We ran DFT-r2SCAN on CaAu2Al3 (C2/m) and found that its ε2^inter(3 eV) is 13 and its ε2^inter(5 eV) is 4.8.
We ran DFT-r2SCAN on monoclinic Ba3Pd4Al7 (C2/m, monoclinic) and found that its ε2^inter(0.5 eV) is 86, its ε2^inter(0.75 eV) is 47, its ε2^inter(1 eV) is 31, its ε2^inter(1.25 eV) is 24, its ε2^inter(1.5 eV) is 17 and its ε2^inter(2 eV) is 9.7.
We ran DFT-r2SCAN on Zr5Sb3Se (P63/mcm) and found that its ε2^inter(0.5 eV) is 60, its ε2^inter(0.75 eV) is 40, its ε2^inter(1 eV) is 35, its ε2^inter(1.25 eV) is 38, its ε2^inter(1.5 eV) is 29 and its ε2^inter(2 eV) is 14.
When monoclinic Sr2Mg2Zn3 (C2/m, monoclinic) is calculated with DFT-r2SCAN, the ε2^inter(0.5 eV) is 65, the ε2^inter(0.75 eV) is 53, the ε2^inter(1 eV) is 43, the ε2^inter(1.25 eV) is 33, the ε2^inter(1.5 eV) is 27 and the ε2^inter(2 eV) is 13.
When orthorhombic NbAuZnGa (Pmmm, orthorhombic) is calculated with DFT-r2SCAN, the ε2^inter(3 eV) is 14 and the ε2^inter(5 eV) is 12.
We ran DFT-r2SCAN on cubic Mg3Ni6Ga2 (Im-3m, cubic) and found that its ε2^inter(3 eV) is 8.8 and its ε2^inter(5 eV) is 5.7.
When cubic PdPtAuZn (F-43m, cubic) is calculated with DFT-r2SCAN, the ε2^inter(0.5 eV) is 28, the ε2^inter(0.75 eV) is 29, the ε2^inter(1 eV) is 32, the ε2^inter(1.25 eV) is 29, the ε2^inter(1.5 eV) is 22 and the ε2^inter(2 eV) is 17.
When orthorhombic Sr2RhIr (Amm2, orthorhombic) is calculated with DFT-r2SCAN, the ε2^inter(0.5 eV) is 18, the ε2^inter(0.75 eV) is 12, the ε2^inter(1 eV) is 10, the ε2^inter(1.25 eV) is 12, the ε2^inter(1.5 eV) is 12 and the ε2^inter(2 eV) is 18.
When Y6Pd5Cu (Cmmm) is calculated with DFT-r2SCAN, the ε2^inter(3 eV) is 5.4 and the ε2^inter(5 eV) is 10.
We ran DFT-r2SCAN on tetragonal YHfTiIr2 (I-4m2, tetragonal) and found that its ε2^inter(0.5 eV) is 64, its ε2^inter(0.75 eV) is 31, its ε2^inter(1 eV) is 20, its ε2^inter(1.25 eV) is 22, its ε2^inter(1.5 eV) is 23 and its ε2^inter(2 eV) is 17.
When LiMgPdSn (F-43m) is calculated with DFT-r2SCAN, the ε2^inter(0.5 eV) is 36, the ε2^inter(0.75 eV) is 7.1, the ε2^inter(1 eV) is 2.5, the ε2^inter(1.25 eV) is 1.3, the ε2^inter(1.5 eV) is 0.91 and the ε2^inter(2 eV) is 0.62.
When Mg6PdGa2 (P-62m) is calculated with DFT-r2SCAN, the ε2^inter(0.5 eV) is 94, the ε2^inter(0.75 eV) is 83, the ε2^inter(1 eV) is 57, the ε2^inter(1.25 eV) is 36, the ε2^inter(1.5 eV) is 39 and the ε2^inter(2 eV) is 23.
We ran DFT-r2SCAN on rhombohedral Sc8C3NSe3 (R-3m, rhombohedral) and found that its ε2^inter(3 eV) is 7.4 and its ε2^inter(5 eV) is 8.5.
When hexagonal PrVGe3 (P63/mmc, hexagonal) is calculated with DFT-r2SCAN, the ε2^inter(0.5 eV) is 15, the ε2^inter(0.75 eV) is 8.4, the ε2^inter(1 eV) is 18, the ε2^inter(1.25 eV) is 31, the ε2^inter(1.5 eV) is 26 and the ε2^inter(2 eV) is 32.
When tetragonal NdCoSi (P4/nmm, tetragonal) is calculated with DFT-r2SCAN, the ε2^inter(3 eV) is 12 and the ε2^inter(5 eV) is 9.6.
When ZrGa2 (Imma) is calculated with DFT-r2SCAN, the ε2^inter(0.5 eV) is 60, the ε2^inter(0.75 eV) is 45, the ε2^inter(1 eV) is 36, the ε2^inter(1.25 eV) is 31, the ε2^inter(1.5 eV) is 31 and the ε2^inter(2 eV) is 24.
We ran DFT-r2SCAN on tetragonal Zr4Zn (I4/m, tetragonal) and found that its ε2^inter(0.5 eV) is 75, its ε2^inter(0.75 eV) is 58, its ε2^inter(1 eV) is 50, its ε2^inter(1.25 eV) is 48, its ε2^inter(1.5 eV) is 36 and its ε2^inter(2 eV) is 26.
When La8AsP3Te4 (R-3m) is calculated with r²SCAN+rVV10, the ε2^inter(0.5 eV) is 9.7, the ε2^inter(0.75 eV) is 5.9, the ε2^inter(1 eV) is 8.2, the ε2^inter(1.25 eV) is 3.0, the ε2^inter(1.5 eV) is 1.6 and the ε2^inter(2 eV) is 1.6.
When monoclinic VMo4Al (C2/m, monoclinic) is calculated with DFT-r2SCAN, the ε2^inter(0.5 eV) is 87, the ε2^inter(0.75 eV) is 57, the ε2^inter(1 eV) is 51, the ε2^inter(1.25 eV) is 45, the ε2^inter(1.5 eV) is 38 and the ε2^inter(2 eV) is 32.
We ran DFT-r2SCAN on Mg3Ir4Ga4 (Immm) and found that its ε2^inter(3 eV) is 13 and its ε2^inter(5 eV) is 7.5.
When tetragonal BaLa2YRu (P4/mmm, tetragonal) is calculated with DFT-r2SCAN, the ε2^inter(3 eV) is 13 and the ε2^inter(5 eV) is 3.6.
We ran DFT-r2SCAN on monoclinic V5C2 (C2/c, monoclinic) and found that its ε2^inter(3 eV) is 20 and its ε2^inter(5 eV) is 11.
We ran r²SCAN+rVV10 on monoclinic Pt2RhS6 (C2/m, monoclinic) and found that its ε2^inter(3 eV) is 15 and its ε2^inter(5 eV) is 4.6.
When ScAu5Zn6 (Immm) is calculated with DFT-r2SCAN, the ε2^inter(3 eV) is 11 and the ε2^inter(5 eV) is 4.8.